Simulation summary

| Formula | Case | Method | Remark | Initial average ICOHP of the back bonds to oxygen and ruthenium left intact by the modification, for surface ruthenium that binds 1 of the introduced fluorine atoms [eV] | avg. ICOHP of intact Ru–O/Ru–Ru back bonds, after modification, surface Ru with 1 added F [eV] |
|---|---|---|---|---|---|
| 0.25 ML O(hcp)-(2×2)/Ru(0001) + 11.9 F(ads) per nm² | 1.01 nm² surface cell | r2SCAN+rVV10 | a rebuilt layer, which a real surface needn't reach; from a provisional projection | -1.63 | -1.61 |